Simulation summary

We ran RPBE//rev-vdW-DF2 on the reaction CoCp2(g) + SiCl4(g) + 3 H2(g) → CoSi(s) + 2 CpH(g) + 4 HCl(g) (remark: this method missed its lab check, putting depositions too far uphill) and found that its ZPE-uncorrected reaction energy (electronic energies only) is 1.09 eV, its ΔG at 200 °C with each gas at 1 bar is 0.34 eV, its ΔG at 300 °C with each gas at 1 bar is 0.15 eV and its ΔG at 400 °C with each gas at 1 bar is -0.03 eV.

When deposition of solid W from gaseous W(CH3)6 and HCHO by W(CH3)6 + 3 HCHO → W + 3 CO + 6 CH4, with all other species gaseous is calculated with optB88-vdW//rev-vdW-DF2 (remark: this method missed its lab check, putting depositions too far uphill), the ZPE-uncorrected reaction energy (electronic energies only) is -5.90 eV, the ΔG at 200 °C with each gas at 1 bar is -9.04 eV, the ΔG at 300 °C with each gas at 1 bar is -9.67 eV and the ΔG at 400 °C with each gas at 1 bar is -10.28 eV.

We ran r2SCAN+rVV10//rev-vdW-DF2 on the reaction HfF4(g) + 1/2 Si2Cl6(g) + 7/2 H2(g) → HfSi(s) + 3 HCl(g) + 4 HF(g) (remark: this method missed its lab check, putting depositions too far uphill) and found that its ZPE-uncorrected reaction energy (electronic energies only) is 7.13 eV, its ΔG at 200 °C with each gas at 1 bar is 6.01 eV, its ΔG at 300 °C with each gas at 1 bar is 5.72 eV and its ΔG at 400 °C with each gas at 1 bar is 5.44 eV.

We ran rev-vdW-DF2 on the reaction MoO2(acac)2(g) + 5/6 NH3(g) → Mo(s) + 7/4 Hacac(g) + 5/4 CO(g) + 5/12 N2(g) + 5/4 H2O(g) (Hacac: acetylacetone (enol), acac: acetylacetonate) (remark: this method missed its lab check, putting depositions too far uphill) and found that its ZPE-uncorrected reaction energy (electronic energies only) is 3.14 eV, its ΔG at 200 °C with each gas at 1 bar is 0.78 eV, its ΔG at 300 °C with each gas at 1 bar is 0.34 eV and its ΔG at 400 °C with each gas at 1 bar is -0.10 eV.

We ran rev-vdW-DF2 on the gas-to-solid reaction Ti(N(CH3)2)4(g) + 6 SiH2I2(g) → TiSi2(s) + 4 SiHI3(g) + 4 CH3NCH2(g) + 6 H2(g) (remark: this method missed its lab check, putting depositions too far uphill) and found that its ZPE-uncorrected reaction energy (electronic energies only) is 4.49 eV, its ΔG at 200 °C with each gas at 1 bar is -0.37 eV, its ΔG at 300 °C with each gas at 1 bar is -1.21 eV and its ΔG at 400 °C with each gas at 1 bar is -2.07 eV.

We ran r2SCAN+rVV10//rev-vdW-DF2 on the reaction Ru(hfac)2(CO)2(g) + 11 HCHO(g) → Ru(s) + 3 C2H4(g) + 17 CO(g) + 12 HF(g) (hfac: hexafluoroacetylacetonate) (remark: this method missed its lab check, putting depositions too far uphill) and found that its ZPE-uncorrected reaction energy (electronic energies only) is 6.31 eV, its ΔG at 200 °C with each gas at 1 bar is -9.39 eV, its ΔG at 300 °C with each gas at 1 bar is -12.45 eV and its ΔG at 400 °C with each gas at 1 bar is -15.49 eV.

We ran rev-vdW-DF2 on the reaction 5 Ti(CH3)2Cp2(g) + 3/2 Si3H8(g) → Ti5Si3(s) + 10 CpH(g) + 5 C2H4(g) + 3 H2(g) + 3/2 SiH4(g) (remark: this method missed its lab check, putting depositions too far uphill) and found that its ZPE-uncorrected reaction energy (electronic energies only) is 7.45 eV, its ΔG at 200 °C with each gas at 1 bar is -2.04 eV, its ΔG at 300 °C with each gas at 1 bar is -3.87 eV and its ΔG at 400 °C with each gas at 1 bar is -5.64 eV.

When the reaction Co(EtCp)2(g) + H2(g) + 2 SiH4(g) → CoSi2(s) + 7 C2H4(g) is calculated with rev-vdW-DF2 (remark: this method missed its lab check, putting depositions too far uphill), the ZPE-uncorrected reaction energy (electronic energies only) is 0.15 eV, the ΔG at 200 °C with each gas at 1 bar is -2.01 eV, the ΔG at 300 °C with each gas at 1 bar is -2.54 eV and the ΔG at 400 °C with each gas at 1 bar is -3.06 eV.

We ran rev-vdW-DF2 on the reaction Sc(Me-amd)3(g) + SiH3Cl(g) → ScSi(s) + 3 C2H4(g) + 6 HCN(g) + 11/2 H2(g) + HCl(g) (Me-amd: N,N'-dimethylacetamidinate) (remark: this method missed its lab check, putting depositions too far uphill) and found that its ZPE-uncorrected reaction energy (electronic energies only) is 15.20 eV, its ΔG at 200 °C with each gas at 1 bar is 4.39 eV, its ΔG at 300 °C with each gas at 1 bar is 2.50 eV and its ΔG at 400 °C with each gas at 1 bar is 0.60 eV.

We ran RPBE//rev-vdW-DF2 on the reaction Co(iPr-dad)2(g) + Al(CH3CH(CH2)CH3)3(g) → CoAl(s) + 3 CH3C(CH2)CH3(g) + 4 CH3CCH(g) + 4 HCN(g) + 15/2 H2(g) (iPr-dad: 1,4-diisopropyl-1,4-diazabutadiene) (remark: this method missed its lab check, putting depositions too far uphill) and found that its ZPE-uncorrected reaction energy (electronic energies only) is 13.31 eV, its ΔG at 200 °C with each gas at 1 bar is -1.05 eV, its ΔG at 300 °C with each gas at 1 bar is -3.54 eV and its ΔG at 400 °C with each gas at 1 bar is -6.04 eV.

We ran r2SCAN+rVV10//rev-vdW-DF2 on MoSi2(s) formation via MoF6(g) + 4 SiH3N(CH3)2(g) → MoSi2(s) + 2 SiHF3(g) + 4 HN(CH3)2(g) + 3 H2(g) (remark: this method missed its lab check, putting depositions too far uphill) and found that its ZPE-uncorrected reaction energy (electronic energies only) is -7.57 eV, its ΔG at 200 °C with each gas at 1 bar is -9.57 eV, its ΔG at 300 °C with each gas at 1 bar is -10.02 eV and its ΔG at 400 °C with each gas at 1 bar is -10.46 eV.

We ran optB88-vdW//rev-vdW-DF2 on the reaction Cu(hfac)2(g) + 7/3 Al(C2H5)3(g) → CuAl2(s) + 1/3 Al(C2H5)2(hfac)(g) + CF2CCHCCF(g) + 19/3 C2H4(g) + 10/3 CO(g) + 7 HF(g) (hfac: hexafluoroacetylacetonate) (remark: this method missed its lab check, putting depositions too far uphill) and found that its ZPE-uncorrected reaction energy (electronic energies only) is 9.08 eV, its ΔG at 200 °C with each gas at 1 bar is -2.44 eV, its ΔG at 300 °C with each gas at 1 bar is -4.64 eV and its ΔG at 400 °C with each gas at 1 bar is -6.82 eV.

When the reaction 3 Zr(CH3O)(MeCp)2(CH3)(g) + 2 SiCl4(g) → ZrSi2(s) + 2 ZrCl4(g) + 6 cyclo[C(CH2)CHCHCHCH](g) + 3/2 C2H2(g) + 3 CO(g) + 21/2 H2(g) is calculated with RPBE//rev-vdW-DF2 (remark: this method missed its lab check, putting depositions too far uphill), the ZPE-uncorrected reaction energy (electronic energies only) is 17.51 eV, the ΔG at 200 °C with each gas at 1 bar is 2.70 eV, the ΔG at 300 °C with each gas at 1 bar is 0.19 eV and the ΔG at 400 °C with each gas at 1 bar is -2.34 eV.

When the reaction Ir(hfac)(CO)2(g) + 1/2 Si2H6(g) → Ir(s) + SiH3OC(CF3)(CHC(CF3)(O))(g) + 2 CO(g) (hfac: hexafluoroacetylacetonate) is calculated with r2SCAN+rVV10//rev-vdW-DF2 (remark: this method missed its lab check, putting depositions too far uphill), the ZPE-uncorrected reaction energy (electronic energies only) is 0.86 eV, the ΔG at 200 °C with each gas at 1 bar is -0.34 eV, the ΔG at 300 °C with each gas at 1 bar is -0.58 eV and the ΔG at 400 °C with each gas at 1 bar is -0.81 eV.

We ran rev-vdW-DF2 on the reaction Co(iPr-amd)2(g) + Si2H6(g) → Co(s) + 2 SiH3N(C(CH3)(NCH(CH3)2))(CH(CH3)2)(g) (iPr-amd: N,N'-diisopropylacetamidinate) (remark: this method missed its lab check, putting depositions too far uphill) and found that its ZPE-uncorrected reaction energy (electronic energies only) is -2.42 eV, its ΔG at 200 °C with each gas at 1 bar is -2.39 eV, its ΔG at 300 °C with each gas at 1 bar is -2.40 eV and its ΔG at 400 °C with each gas at 1 bar is -2.40 eV.

When deposition of solid Pt from gaseous PtF6 and N2H4 by PtF6 + 3 N2H4 → Pt + 3 NHNH + 6 HF, with all other species gaseous is calculated with optB88-vdW//rev-vdW-DF2 (remark: this method missed its lab check, putting depositions too far uphill), the ZPE-uncorrected reaction energy (electronic energies only) is -4.39 eV, the ΔG at 200 °C with each gas at 1 bar is -8.21 eV, the ΔG at 300 °C with each gas at 1 bar is -8.91 eV and the ΔG at 400 °C with each gas at 1 bar is -9.61 eV.

We ran rev-vdW-DF2 on the reaction 5/2 HfSi(s) + SiHCl3(g) → 7/4 HfSi2(s) + 3/4 HfCl4(g) + 1/2 H2(g) (remark: this method missed its lab check, putting depositions too far uphill) and found that its ZPE-uncorrected reaction energy (electronic energies only) is -0.91 eV, its ΔG at 200 °C with each gas at 1 bar is -1.11 eV, its ΔG at 300 °C with each gas at 1 bar is -1.15 eV and its ΔG at 400 °C with each gas at 1 bar is -1.18 eV.

We ran r2SCAN+rVV10//rev-vdW-DF2 on the reaction Ni(CO)4(g) + 4 H2O2(g) → Ni(s) + 4 CO2(g) + 4 H2O(g) (remark: this method missed its lab check, putting depositions too far uphill) and found that its ZPE-uncorrected reaction energy (electronic energies only) is -14.54 eV, its ΔG at 200 °C with each gas at 1 bar is -16.09 eV, its ΔG at 300 °C with each gas at 1 bar is -16.40 eV and its ΔG at 400 °C with each gas at 1 bar is -16.71 eV.